{"compound": "gas-phase reaction ZrF(NMe2)3 → Zr(NMe2)3 + F", "method": "a collision-limit estimate on PBE0-D3(BJ)", "remark": "not checked against measurements", "upper limit of log10 k∞ (k∞ in s⁻¹) at 200 °C": -54.0, "upper limit of log10 k∞ (k∞ in s⁻¹) at 300 °C": -41.6, "upper limit of log10 k∞ (k∞ in s⁻¹) at 400 °C": -32.9}
{"compound": "gas-phase reaction Sn(nacnac)2 → Sn(nacnac) + nacnac", "system": "nacnac: N,N'-dimethyl-2,4-pentanediiminato", "method": "a collision-limit estimate on ωB97M-V//PBE0-D3(BJ)", "remark": "not checked against measurements", "upper limit of log10 k∞ (k∞ in s⁻¹) at 200 °C": -10.6, "upper limit of log10 k∞ (k∞ in s⁻¹) at 300 °C": -4.9, "upper limit of log10 k∞ (k∞ in s⁻¹) at 400 °C": -0.9}
{"compound": "gas-phase reaction [Pb(NEt2)2]2 → 2 Pb(NEt2)2", "method": "a collision-limit estimate on ωB97M(2)//PBE0-D3(BJ)", "remark": "not checked against measurements", "upper limit of log10 k∞ (k∞ in s⁻¹) at 200 °C": 4.9, "upper limit of log10 k∞ (k∞ in s⁻¹) at 300 °C": 7.7, "upper limit of log10 k∞ (k∞ in s⁻¹) at 400 °C": 9.6}
{"compound": "gas-phase reaction InMe2(NSi2H6) → InMe2 + NSi2H6", "system": "NSi2H6: disilylamido", "method": "a collision-limit estimate on CCSD(T)//PBE0-D3(BJ)", "remark": "not checked against measurements", "upper limit of log10 k∞ (k∞ in s⁻¹) at 200 °C": -20.9, "upper limit of log10 k∞ (k∞ in s⁻¹) at 300 °C": -13.8, "upper limit of log10 k∞ (k∞ in s⁻¹) at 400 °C": -8.8}
{"compound": "the gas-phase reaction GaCl2(OSiH3) → GaCl(OSiH3) + Cl", "method": "a collision-limit estimate on CCSD(T)//PBE0-D3(BJ)", "remark": "not checked against measurements", "upper limit of log10 k∞ (k∞ in s⁻¹) at 200 °C": -28.3, "upper limit of log10 k∞ (k∞ in s⁻¹) at 300 °C": -20.4, "upper limit of log10 k∞ (k∞ in s⁻¹) at 400 °C": -14.9}
{"compound": "gas-phase reaction Zn(CF3)2 → Zn(CF3) + CF3", "method": "a collision-limit estimate on ωB97M(2)//PBE0-D3(BJ)", "remark": "not checked against measurements", "upper limit of log10 k∞ (k∞ in s⁻¹) at 200 °C": -14.0, "upper limit of log10 k∞ (k∞ in s⁻¹) at 300 °C": -8.2, "upper limit of log10 k∞ (k∞ in s⁻¹) at 400 °C": -4.1}
{"compound": "gas-phase reaction Ta(NEt)Et3 → Ta(NEt)Et2 + Et", "method": "a collision-limit estimate on CCSD(T)//PBE0-D3(BJ)", "remark": "not checked against measurements", "upper limit of log10 k∞ (k∞ in s⁻¹) at 200 °C": -14.8, "upper limit of log10 k∞ (k∞ in s⁻¹) at 300 °C": -8.8, "upper limit of log10 k∞ (k∞ in s⁻¹) at 400 °C": -4.6}
{"compound": "gas-phase reaction Si(vinyl)(NMe2)3 → Si(NMe2)3 + vinyl", "method": "a collision-limit estimate on PBE0-D3(BJ)", "remark": "not checked against measurements", "upper limit of log10 k∞ (k∞ in s⁻¹) at 200 °C": -24.6, "upper limit of log10 k∞ (k∞ in s⁻¹) at 300 °C": -16.9, "upper limit of log10 k∞ (k∞ in s⁻¹) at 400 °C": -11.4}
{"compound": "gas-phase reaction W(CO)5(thf) → W(CO)5 + THF", "system": "thf: tetrahydrofuran", "method": "a collision-limit estimate on ωB97M-V//PBE0-D3(BJ)", "remark": "not checked against measurements", "upper limit of log10 k∞ (k∞ in s⁻¹) at 200 °C": 5.4, "upper limit of log10 k∞ (k∞ in s⁻¹) at 300 °C": 7.7, "upper limit of log10 k∞ (k∞ in s⁻¹) at 400 °C": 9.3}
{"compound": "gas-phase reaction Mn(Me-amd)2 → Mn(Me-amd) + Me-amd", "system": "Me-amd: N,N'-dimethylacetamidinato", "method": "a collision-limit estimate on ωB97M-V//PBE0-D3(BJ)", "remark": "not checked against measurements", "upper limit of log10 k∞ (k∞ in s⁻¹) at 200 °C": -23.0, "upper limit of log10 k∞ (k∞ in s⁻¹) at 300 °C": -15.5, "upper limit of log10 k∞ (k∞ in s⁻¹) at 400 °C": -10.3}
{"compound": "gas-phase reaction BBr3(NMe3) → BBr3 + NMe3", "method": "a collision-limit estimate on ωB97M-V//PBE0-D3(BJ)", "remark": "not checked against measurements", "upper limit of log10 k∞ (k∞ in s⁻¹) at 200 °C": 4.1, "upper limit of log10 k∞ (k∞ in s⁻¹) at 300 °C": 6.7, "upper limit of log10 k∞ (k∞ in s⁻¹) at 400 °C": 8.6}
{"compound": "the gas-phase reaction NiCl2(NH2Me) → NiCl2 + MeNH2", "method": "a collision-limit estimate on CCSD(T)//PBE0-D3(BJ)", "remark": "not checked against measurements; the program warned about an electronic state", "upper limit of log10 k∞ (k∞ in s⁻¹) at 200 °C": 0.0, "upper limit of log10 k∞ (k∞ in s⁻¹) at 300 °C": 2.9, "upper limit of log10 k∞ (k∞ in s⁻¹) at 400 °C": 5.0}
{"compound": "the gas-phase reaction WOCl4(NH3) → WOCl4 + NH3", "method": "a collision-limit estimate on ωB97M(2)//PBE0-D3(BJ)", "remark": "not checked against measurements", "upper limit of log10 k∞ (k∞ in s⁻¹) at 200 °C": 5.8, "upper limit of log10 k∞ (k∞ in s⁻¹) at 300 °C": 7.6, "upper limit of log10 k∞ (k∞ in s⁻¹) at 400 °C": 8.9}
{"compound": "gas-phase reaction Hf(CH2tBu)(NMe2)3 → Hf(NMe2)3 + CH2tBu", "method": "a collision-limit estimate on r2SCAN-D4//PBE0-D3(BJ)", "remark": "not checked against measurements", "upper limit of log10 k∞ (k∞ in s⁻¹) at 200 °C": -11.6, "upper limit of log10 k∞ (k∞ in s⁻¹) at 300 °C": -6.0, "upper limit of log10 k∞ (k∞ in s⁻¹) at 400 °C": -2.1}
{"compound": "gas-phase reaction TaCl4(NSi2H6) → TaCl4 + NSi2H6", "system": "NSi2H6: disilylamido", "method": "a collision-limit estimate on CCSD(T)//PBE0-D3(BJ)", "remark": "not checked against measurements", "upper limit of log10 k∞ (k∞ in s⁻¹) at 200 °C": -21.8, "upper limit of log10 k∞ (k∞ in s⁻¹) at 300 °C": -14.5, "upper limit of log10 k∞ (k∞ in s⁻¹) at 400 °C": -9.4}
{"compound": "gas-phase reaction WO2Me2 → WO2Me + Me", "method": "a collision-limit estimate on CCSD(T)//PBE0-D3(BJ)", "remark": "not checked against measurements", "upper limit of log10 k∞ (k∞ in s⁻¹) at 200 °C": -18.8, "upper limit of log10 k∞ (k∞ in s⁻¹) at 300 °C": -12.3, "upper limit of log10 k∞ (k∞ in s⁻¹) at 400 °C": -7.7}
{"compound": "the gas-phase reaction Ga(tBu)3 → Ga(tBu)2 + tBu", "method": "a collision-limit estimate on ωB97M-V//PBE0-D3(BJ)", "remark": "not checked against measurements", "upper limit of log10 k∞ (k∞ in s⁻¹) at 200 °C": -6.3, "upper limit of log10 k∞ (k∞ in s⁻¹) at 300 °C": -1.5, "upper limit of log10 k∞ (k∞ in s⁻¹) at 400 °C": 1.8}
{"compound": "gas-phase reaction Si(OMe)3(dmae) → Si(OMe)3 + dmae", "system": "dmae: 2-dimethylaminoethoxo", "method": "a collision-limit estimate on ωB97M-V//PBE0-D3(BJ)", "remark": "not checked against measurements", "upper limit of log10 k∞ (k∞ in s⁻¹) at 200 °C": -37.1, "upper limit of log10 k∞ (k∞ in s⁻¹) at 300 °C": -26.9, "upper limit of log10 k∞ (k∞ in s⁻¹) at 400 °C": -19.8}
{"compound": "gas-phase reaction HfF2Cl2 → HfFCl2 + F", "method": "a collision-limit estimate on CCSD(T)//PBE0-D3(BJ)", "remark": "not checked against measurements", "upper limit of log10 k∞ (k∞ in s⁻¹) at 200 °C": -56.5, "upper limit of log10 k∞ (k∞ in s⁻¹) at 300 °C": -43.7, "upper limit of log10 k∞ (k∞ in s⁻¹) at 400 °C": -34.7}
{"compound": "the gas-phase reaction Hf(MeCp)(NH2)3 → Hf(MeCp)(NH2)2 + NH2", "method": "a collision-limit estimate on PBE0-D3(BJ)", "remark": "not checked against measurements", "upper limit of log10 k∞ (k∞ in s⁻¹) at 200 °C": -26.3, "upper limit of log10 k∞ (k∞ in s⁻¹) at 300 °C": -18.5, "upper limit of log10 k∞ (k∞ in s⁻¹) at 400 °C": -13.0}
{"compound": "gas-phase reaction Al(nPr)Cl2 → AlCl2 + nPr", "method": "a collision-limit estimate on r2SCAN-D4//PBE0-D3(BJ)", "remark": "not checked against measurements", "upper limit of log10 k∞ (k∞ in s⁻¹) at 200 °C": -13.9, "upper limit of log10 k∞ (k∞ in s⁻¹) at 300 °C": -8.1, "upper limit of log10 k∞ (k∞ in s⁻¹) at 400 °C": -4.0}
{"compound": "gas-phase reaction InBr3(C2H4) → InBr3 + C2H4", "method": "a collision-limit estimate on r2SCAN-D4//PBE0-D3(BJ)", "remark": "not checked against measurements", "upper limit of log10 k∞ (k∞ in s⁻¹) at 200 °C": 11.4, "upper limit of log10 k∞ (k∞ in s⁻¹) at 300 °C": 12.3, "upper limit of log10 k∞ (k∞ in s⁻¹) at 400 °C": 13.0}
{"compound": "the gas-phase reaction YCp3(NH3) → YCp3 + NH3", "method": "a collision-limit estimate on ωB97M(2)//PBE0-D3(BJ)", "remark": "not checked against measurements", "upper limit of log10 k∞ (k∞ in s⁻¹) at 200 °C": 8.6, "upper limit of log10 k∞ (k∞ in s⁻¹) at 300 °C": 10.0, "upper limit of log10 k∞ (k∞ in s⁻¹) at 400 °C": 11.0}
{"compound": "the gas-phase reaction ZrCp(OEt)3 → ZrCp(OEt)2 + OEt", "method": "a collision-limit estimate on r2SCAN-D4//PBE0-D3(BJ)", "remark": "not checked against measurements", "upper limit of log10 k∞ (k∞ in s⁻¹) at 200 °C": -26.5, "upper limit of log10 k∞ (k∞ in s⁻¹) at 300 °C": -18.3, "upper limit of log10 k∞ (k∞ in s⁻¹) at 400 °C": -12.5}
{"compound": "gas-phase reaction [BaCl2]2 → 2 BaCl2", "method": "a collision-limit estimate on ωB97M(2)//PBE0-D3(BJ)", "remark": "not checked against measurements", "upper limit of log10 k∞ (k∞ in s⁻¹) at 200 °C": -7.3, "upper limit of log10 k∞ (k∞ in s⁻¹) at 300 °C": -2.8, "upper limit of log10 k∞ (k∞ in s⁻¹) at 400 °C": 0.4}
{"compound": "gas-phase reaction ZrH → Zr + H", "method": "a collision-limit estimate on CCSD(T)//PBE0-D3(BJ)", "remark": "not checked against measurements; spin-orbit coupling is treated only roughly; a ground state's spin is unsure", "upper limit of log10 k∞ (k∞ in s⁻¹) at 200 °C": -10.8, "upper limit of log10 k∞ (k∞ in s⁻¹) at 300 °C": -6.3, "upper limit of log10 k∞ (k∞ in s⁻¹) at 400 °C": -3.2}
{"compound": "gas-phase reaction Cu(iPr-fmd)2 → Cu(iPr-fmd) + iPr-fmd", "system": "iPr-fmd: N,N'-diisopropylformamidinato", "method": "a collision-limit estimate on ωB97M(2)//PBE0-D3(BJ)", "remark": "not checked against measurements", "upper limit of log10 k∞ (k∞ in s⁻¹) at 200 °C": -6.4, "upper limit of log10 k∞ (k∞ in s⁻¹) at 300 °C": -1.6, "upper limit of log10 k∞ (k∞ in s⁻¹) at 400 °C": 1.8}
{"compound": "gas-phase reaction LaCp2(iBu) → LaCp2 + iBu", "method": "a collision-limit estimate on PBE0-D3(BJ)", "remark": "not checked against measurements", "upper limit of log10 k∞ (k∞ in s⁻¹) at 200 °C": -8.5, "upper limit of log10 k∞ (k∞ in s⁻¹) at 300 °C": -3.7, "upper limit of log10 k∞ (k∞ in s⁻¹) at 400 °C": -0.2}
{"compound": "gas-phase reaction ZrCl3(Me-amd) → ZrCl3 + Me-amd", "system": "Me-amd: N,N'-dimethylacetamidinato", "method": "a collision-limit estimate on r2SCAN-D4//PBE0-D3(BJ)", "remark": "not checked against measurements", "upper limit of log10 k∞ (k∞ in s⁻¹) at 200 °C": -29.6, "upper limit of log10 k∞ (k∞ in s⁻¹) at 300 °C": -21.1, "upper limit of log10 k∞ (k∞ in s⁻¹) at 400 °C": -15.2}
{"compound": "the gas-phase reaction AlHCl2 → AlHCl + Cl", "method": "a collision-limit estimate on r2SCAN-D4//PBE0-D3(BJ)", "remark": "not checked against measurements", "upper limit of log10 k∞ (k∞ in s⁻¹) at 200 °C": -36.6, "upper limit of log10 k∞ (k∞ in s⁻¹) at 300 °C": -27.3, "upper limit of log10 k∞ (k∞ in s⁻¹) at 400 °C": -20.7}
{"compound": "gas-phase reaction SnCl4(SMe2) → SnCl4 + Me2S", "method": "a collision-limit estimate on ωB97M(2)//PBE0-D3(BJ)", "remark": "not checked against measurements", "upper limit of log10 k∞ (k∞ in s⁻¹) at 200 °C": 12.9}
{"compound": "the gas-phase reaction ZrCl3(Me-amd) → ZrCl2(Me-amd) + Cl", "system": "Me-amd: N,N'-dimethylacetamidinato", "method": "a collision-limit estimate on r2SCAN-D4//PBE0-D3(BJ)", "remark": "not checked against measurements", "upper limit of log10 k∞ (k∞ in s⁻¹) at 200 °C": -35.0, "upper limit of log10 k∞ (k∞ in s⁻¹) at 300 °C": -26.0, "upper limit of log10 k∞ (k∞ in s⁻¹) at 400 °C": -19.7}